Calculated properties

Within mBEEF, a (110) thin film of YNiCu (about 9 Å thick (on the ordered crystal's own axes), with Au for the outermost Cu) is found to have a N(E) within ~0.2 eV of EF of 0.607 states/eV per atom.
Within r2SCAN meta-GGA, a neutral Zn-on-Hf antisite (Zn_Hf) in trigonal Hf₂CuZn₆ in P-3m1 (27-atom cell) is found to have a N(E) within ~0.4 eV of EF of 0.496 states/eV per atom.